Calculated properties

crystal  space group  system  functional  result
Cu2HgSiTe2Se2  C2, monoclinic  substitutional Mg on the Cu site, growth conditions most conducive to defect formation  r2SCAN+rVV10 with HSE06 band edges  formation energy with Fermi level in mid gap 0.90 eV
Mo (211) surface  -  top layer Mo, then Mo  r2SCAN meta-GGA  tensile surface stress averaged over directions 2.5 N/m